Calculated properties

1. tetragonal V5WRu4(110) surface [P4/mmm], 8.5-Å-thick slab: LDA mean density of states in a window of roughly ±0.2 eV centred on E_F 1.025 states/eV per atom
2. tetragonal Hf4NbZn5 [P4/mmm]: GGA-PBEsol (remark: doubtful) mean density of states in a window of roughly ±0.2 eV centred on E_F 0.514 states/eV per atom
3. orthorhombic CoSn4(010) surface [Ccce], 11.5-Å-thick slab: vdW-DF3-opt1 (remark: doubtful) mean density of states in a window of roughly ±0.2 eV centred on E_F 0.475 states/eV per atom
4. trigonal NbW2 [P-3m1]: WC mean density of states in a window of roughly ±0.2 eV centred on E_F 0.448 states/eV per atom, average Fermi velocity 7.913 10⁵ m/s
5. monoclinic Au2SnBi2(010) surface [P2_1/m], 4.3-Å-thick slab: r2SCAN+SOC mean density of states in a window of roughly ±0.2 eV centred on E_F 0.272 states/eV per atom
6. orthorhombic ZrPdIn2 [Cmcm]: r2SCAN-L mean density of states in a window of roughly ±0.2 eV centred on E_F 0.584 states/eV per atom
7. orthorhombic Y2PtSi(010) surface [Amm2], 9.9-Å-thick slab: r²SCAN mean density of states in a window of roughly ±0.2 eV centred on E_F 0.776 states/eV per atom
8. trigonal La3ZnIn2(10-10) surface [P-3m1], 4.7-Å-thick slab: r²SCAN mean density of states in a window of roughly ±0.2 eV centred on E_F 0.968 states/eV per atom